Relaxed structures from a DFT study of Ta(NMe2)5 adsorbed on amorphous HfO2 with 6.7 F per nm²

They can include metastable forms and reference structures, such as a clean host or a free molecule. Learned potentials proposed many of the starting structures, and made any amorphous part.

A slab (C10F8H36Hf28N5O55Ta), relaxed in r2SCAN+rVV10 with the first 49 atoms held:
143
Lattice="11.0452 0 0 -0.3012 10.8186 0 0 0 37" pbc="T T F"
H 3.936 6.808 5
O 4.146 7.473 5.655
H 0.503 1.544 6.021
H 2.618 3.776 6.006
O 1.034 0.885 6.479
O 1.971 3.436 6.627
H 6.892 8.544 6.691
O 1.544 9.102 6.869
O 9.528 8.735 7.066
Hf 3.057 7.979 7.209
H 4.377 10.627 7.22
O 2.018 6.307 7.3
O 4.565 9.685 7.311
O 6.901 8.257 7.61
Hf -0.088 9.996 7.559
O 10.165 4.413 7.75
Hf 2.333 1.742 7.914
O 4.261 1.958 7.916
Hf 1.026 4.792 7.981
H 6.879 6.044 7.958
O 9.872 0.572 8.287
O 6.962 5.309 8.578
O 7.571 2.533 8.751
Hf 8.725 8.243 8.782
O 1.72 0.124 8.932
Hf 5.617 9.168 9.042
O 1.548 3.061 9.13
Hf 8.717 4.309 9.109
O 3.958 7.954 9.117
Hf 5.618 2.347 9.356
O 9.403 6.454 9.389
O 10.53 9.066 9.431
O 5.564 0.263 9.567
Hf 8.797 1.012 9.78
O 7.66 9.826 9.836
O 0.983 5.385 9.872
O 5.046 4.194 9.951
O 6.887 7.56 9.973
O 9.74 2.813 10.215
Hf 6.206 5.764 10.69
O 1.466 8.172 10.661
Hf 0.733 10.249 10.7
Hf -0.152 6.857 10.828
Hf 0.517 3.438 10.92
O 7.726 4.499 10.956
O 4.279 2.079 11.061
O 6.846 1.814 11.203
Hf 3.387 7.977 11.179
O 5.192 9.052 11.168
O 9.972 0.183 11.245
O 0.995 1.506 11.347
O 4.189 6.151 11.372
O 10.288 5.048 11.609
O 2.796 10.206 11.587
Hf 5.144 0.302 11.668
Hf 7.388 8.724 11.74
Hf 4.021 3.959 11.802
O 9.421 8.133 11.787
O 2.036 4.133 12.182
O 6.9 6.83 12.362
Hf 7.374 3.166 12.611
O 6.669 10.436 12.576
O 5.768 4.371 12.659
O 0.435 9.909 12.721
O 0.396 6.867 12.925
Hf 10.746 1.08 12.974
O -0.049 3.158 13.24
O 2.95 8.117 13.231
O 8.804 1.784 13.28
O 3.774 2.814 13.549
O 4.433 0.188 13.596
Hf 10.286 5.129 13.592
Hf 10.133 8.614 13.734
O 8.293 4.725 13.774
Hf 2.223 10.142 13.762
O 7.919 8.646 13.875
O 1.533 1.217 14.028
Hf 1.9 3.346 14.123
Hf 7.859 0.245 14.246
O 6.458 1.819 14.212
Hf 7.512 6.604 14.221
O 9.565 10.527 14.301
O 3.246 5.246 14.408
Hf 1.87 6.894 14.399
F 5.434 7.087 14.532
O 9.498 6.815 14.612
O 0.811 5.044 14.855
O 0.925 8.64 14.873
H 5.873 9.553 14.911
Hf 4.569 1.688 14.988
F 3.261 0.026 15.644
F 5.216 3.73 15.649
H 8.642 3.009 15.731
Hf 4.606 5.637 15.74
F 2.837 2.729 15.896
H 9.171 1.322 16.013
F 6.766 5.815 16.006
F 3.204 7.243 15.989
C 6.066 9.573 16.005
H 8.624 8.84 16.144
H 6.254 8.532 16.273
N 7.203 10.438 16.397
C 9.045 2.305 16.472
H 5.128 9.875 16.462
H 10.07 2.634 16.711
F 5.404 1.328 16.832
C 8.345 9.612 16.869
H 9.22 10.241 17.034
F 4.2 5.519 17.599
N 8.224 2.234 17.657
H 8.114 9.101 17.806
H 5.713 3.539 17.944
H 8.317 4.337 17.878
H 3.417 9.805 18.012
H 5.083 8.084 18.222
Ta 6.914 0.817 18.365
C 8.515 3.423 18.457
H 9.575 3.446 18.747
H 3.973 0.556 18.78
H 9.936 1.032 18.815
H 4.205 3.205 18.801
N 5.352 10.092 18.843
C 5.291 3.309 18.918
C 3.909 10.315 18.853
H 6.653 8.433 18.977
C 5.59 8.673 19.001
H 7.914 3.445 19.362
N 5.891 2.107 19.458
H 9.93 10.261 19.545
C 9.676 0.385 19.648
H 5.47 4.165 19.58
N 8.241 0.131 19.69
H 3.468 9.915 19.777
H 5.187 8.309 19.958
H 10.013 0.856 20.581
C 5.541 1.918 20.849
H 8.209 9.175 20.81
C 7.666 10.129 20.861
H 4.449 1.921 20.979
H 6.605 9.918 20.956
H 5.925 0.974 21.229
H 5.946 2.731 21.467
H 8.006 10.643 21.77

A slab (C10F8H36Hf28N5O55Ta), relaxed in r2SCAN+rVV10 with the first 49 atoms held:
143
Lattice="11.0452 0 0 -0.3012 10.8186 0 0 0 37" pbc="T T F"
H 3.936 6.808 5
O 4.146 7.473 5.655
H 0.503 1.544 6.021
H 2.618 3.776 6.006
O 1.034 0.885 6.479
O 1.971 3.436 6.627
H 6.892 8.544 6.691
O 1.544 9.102 6.869
O 9.528 8.735 7.066
Hf 3.057 7.979 7.209
H 4.377 10.627 7.22
O 2.018 6.307 7.3
O 4.565 9.685 7.311
O 6.901 8.257 7.61
Hf -0.088 9.996 7.559
O 10.165 4.413 7.75
Hf 2.333 1.742 7.914
O 4.261 1.958 7.916
Hf 1.026 4.792 7.981
H 6.879 6.044 7.958
O 9.872 0.572 8.287
O 6.962 5.309 8.578
O 7.571 2.533 8.751
Hf 8.725 8.243 8.782
O 1.72 0.124 8.932
Hf 5.617 9.168 9.042
O 1.548 3.061 9.13
Hf 8.717 4.309 9.109
O 3.958 7.954 9.117
Hf 5.618 2.347 9.356
O 9.403 6.454 9.389
O 10.53 9.066 9.431
O 5.564 0.263 9.567
Hf 8.797 1.012 9.78
O 7.66 9.826 9.836
O 0.983 5.385 9.872
O 5.046 4.194 9.951
O 6.887 7.56 9.973
O 9.74 2.813 10.215
Hf 6.206 5.764 10.69
O 1.466 8.172 10.661
Hf 0.733 10.249 10.7
Hf -0.152 6.857 10.828
Hf 0.517 3.438 10.92
O 7.726 4.499 10.956
O 4.279 2.079 11.061
O 6.846 1.814 11.203
Hf 3.387 7.977 11.179
O 5.192 9.052 11.168
O 9.981 0.175 11.239
O 0.998 1.503 11.345
O 4.185 6.151 11.369
O 10.292 5.043 11.608
O 2.8 10.216 11.593
Hf 5.139 0.312 11.667
Hf 7.393 8.711 11.73
Hf 4.035 3.947 11.828
O 9.414 8.127 11.803
O 2.049 4.103 12.187
O 6.89 6.834 12.374
O 6.7 10.457 12.512
Hf 7.377 3.174 12.612
O 5.777 4.391 12.659
O 0.436 9.905 12.723
O 0.399 6.858 12.918
Hf 10.758 1.076 12.971
O 8.811 1.771 13.237
O -0.044 3.15 13.244
O 2.961 8.116 13.23
O 4.486 0.169 13.607
O 3.8 2.763 13.587
Hf 10.296 5.121 13.59
Hf 2.253 10.135 13.741
O 8.305 4.732 13.766
Hf 10.142 8.622 13.756
O 7.892 8.682 13.898
O 1.531 1.204 14.03
Hf 1.925 3.308 14.13
Hf 7.856 0.224 14.156
O 6.479 1.877 14.161
Hf 7.518 6.624 14.229
O 9.559 10.533 14.323
O 3.29 5.251 14.365
Hf 1.876 6.872 14.384
O 9.501 6.82 14.604
F 5.474 7.172 14.632
O 0.836 5.031 14.848
O 0.929 8.623 14.865
Hf 4.657 1.653 15.052
H 8.402 3.04 15.647
F 5.23 3.719 15.599
F 2.969 10.8 15.596
Hf 4.625 5.642 15.729
F 6.447 10.706 15.848
H 9.175 1.442 15.928
F 2.848 2.711 15.905
F 6.789 5.727 15.96
F 3.144 7.162 16.021
C 8.906 2.402 16.381
H 9.465 8.86 16.414
H 9.868 2.88 16.632
H 4.789 9.219 16.62
H 7.769 8.554 16.864
H 10.534 10.804 16.909
H 5.669 7.772 17.142
C 8.719 8.956 17.217
N 5.066 1.347 17.425
C 5.117 8.664 17.496
N 8.088 2.199 17.559
F 4.252 5.45 17.591
N 8.591 10.341 17.629
H 5.769 3.339 17.729
H 7.725 4.281 17.718
H 3.543 10.418 17.724
C 10.237 0.05 17.829
H 2.983 1.131 17.797
Ta 7.119 0.451 18.024
C 3.92 0.626 18.049
H 4.042 3.119 17.996
H 4.235 8.285 18.025
H 9.084 8.321 18.036
C 5.025 2.66 18.117
H 10.213 1.086 18.158
C 8.092 3.441 18.32
N 5.972 9.441 18.36
H 9.12 3.692 18.625
H 10.463 10.28 18.594
H 4.014 0.645 19.139
H 6.857 7.666 19.089
H 5.192 2.541 19.195
H 7.474 3.361 19.211
C 6.401 8.593 19.463
H 9.206 1.552 19.945
N 7.224 0.842 19.958
H 5.545 8.294 20.084
H 7.132 9.101 20.09
H 5.34 0.045 20.448
C 8.424 1.283 20.649
C 6.167 0.571 20.918
H 8.804 0.486 21.302
H 8.212 2.154 21.282
H 5.787 1.503 21.357
H 6.245 10.768 21.739

A slab (C10F8H36Hf28N5O55Ta), relaxed in r2SCAN+rVV10 with the first 49 atoms held:
143
Lattice="11.0452 0 0 -0.3012 10.8186 0 0 0 37" pbc="T T F"
H 3.936 6.808 5
O 4.146 7.473 5.655
H 0.503 1.544 6.021
H 2.618 3.776 6.006
O 1.034 0.885 6.479
O 1.971 3.436 6.627
H 6.892 8.544 6.691
O 1.544 9.102 6.869
O 9.528 8.735 7.066
Hf 3.057 7.979 7.209
H 4.377 10.627 7.22
O 2.018 6.307 7.3
O 4.565 9.685 7.311
O 6.901 8.257 7.61
Hf -0.088 9.996 7.559
O 10.165 4.413 7.75
Hf 2.333 1.742 7.914
O 4.261 1.958 7.916
Hf 1.026 4.792 7.981
H 6.879 6.044 7.958
O 9.872 0.572 8.287
O 6.962 5.309 8.578
O 7.571 2.533 8.751
Hf 8.725 8.243 8.782
O 1.72 0.124 8.932
Hf 5.617 9.168 9.042
O 1.548 3.061 9.13
Hf 8.717 4.309 9.109
O 3.958 7.954 9.117
Hf 5.618 2.347 9.356
O 9.403 6.454 9.389
O 10.53 9.066 9.431
O 5.564 0.263 9.567
Hf 8.797 1.012 9.78
O 7.66 9.826 9.836
O 0.983 5.385 9.872
O 5.046 4.194 9.951
O 6.887 7.56 9.973
O 9.74 2.813 10.215
Hf 6.206 5.764 10.69
O 1.466 8.172 10.661
Hf 0.733 10.249 10.7
Hf -0.152 6.857 10.828
Hf 0.517 3.438 10.92
O 7.726 4.499 10.956
O 4.279 2.079 11.061
O 6.846 1.814 11.203
Hf 3.387 7.977 11.179
O 5.192 9.052 11.168
O 9.96 0.183 11.254
O 0.986 1.5 11.353
O 4.182 6.147 11.362
O 10.293 5.042 11.61
O 2.777 10.196 11.585
Hf 5.159 0.318 11.655
Hf 7.391 8.71 11.745
Hf 4.034 3.958 11.812
O 9.409 8.124 11.817
O 2.048 4.104 12.19
O 6.883 6.832 12.378
O 6.698 10.457 12.535
Hf 7.385 3.18 12.606
O 5.773 4.397 12.648
O 0.417 9.895 12.73
O 0.403 6.852 12.93
Hf 10.737 1.067 12.987
O -0.044 3.144 13.246
O 2.967 8.096 13.235
O 8.8 1.781 13.303
O 3.791 2.742 13.549
O 4.438 0.145 13.563
Hf 10.293 5.121 13.595
O 8.303 4.723 13.771
Hf 10.124 8.612 13.773
Hf 2.225 10.113 13.754
O 7.869 8.661 13.921
O 1.527 1.185 14.041
O 6.417 1.91 14.025
Hf 1.913 3.307 14.128
Hf 7.807 0.238 14.202
Hf 7.497 6.604 14.239
O 9.526 10.519 14.328
O 3.296 5.201 14.387
Hf 1.893 6.858 14.396
O 9.49 6.806 14.605
F 5.452 7.107 14.652
O 0.837 5.021 14.849
Hf 4.636 1.624 14.931
O 0.95 8.615 14.869
F 3.026 10.808 15.64
F 6.452 0.044 15.713
F 5.232 3.631 15.663
Hf 4.622 5.566 15.775
H 8.011 2.453 15.916
F 2.869 2.675 15.876
F 6.779 5.666 15.963
F 3.155 7.095 16.064
H 9.111 1.036 16.207
H 9.694 8.893 16.297
C 8.722 1.978 16.615
H 9.591 2.657 16.66
H 5.703 7.863 16.971
H 8.145 8.298 16.957
H 10.69 10.813 17.024
H 5.899 2.111 17.218
C 9.112 8.73 17.218
H 4.275 1.277 17.296
H 4.871 9.388 17.254
F 4.228 5.262 17.617
H 9.686 7.989 17.794
C 5.336 8.545 17.761
C 5.117 1.721 17.87
N 8.154 1.745 17.915
N 8.952 9.976 17.927
H 7.256 3.676 17.99
C 10.251 10.636 18.017
H 4.57 7.994 18.324
H 4.666 2.581 18.385
H 10.467 0.771 18.539
C 7.901 3.011 18.584
N 6.422 8.962 18.612
H -0.08 10.004 18.564
H 7.281 7.019 18.665
N 5.674 0.738 18.754
H 8.843 3.55 18.762
Ta 7.272 10.796 18.766
H 3.532 10.513 18.939
C 6.962 7.828 19.339
H 7.415 2.852 19.547
C 4.617 0.145 19.563
H 7.824 8.119 19.941
H 6.202 7.403 20.011
H 4.137 0.91 20.189
H 4.72 10.188 20.215
H 9.515 9.77 20.517
N 8.086 0.139 20.667
H 6.462 1.358 21.216
C 8.961 10.343 21.258
H 9.933 0.286 21.677
C 7.348 0.906 21.657
H 7.973 1.706 22.076
H 8.676 9.667 22.076
H 7.031 0.263 22.489
